First-principles data

compound & space group & system & method & share of Pt s in the states at a free layer's Fermi level [%] & share of Pt d in the states at a free layer's Fermi level [%] & share of Te s in the states at a free layer's Fermi level [%] & share of Te p in the states at a free layer's Fermi level [%] \\
\hline
PtTe & R-3m, #166 & orbitals: Pt Te & r²SCAN+rVV10 & 2 & 27 & 1 & 65 \\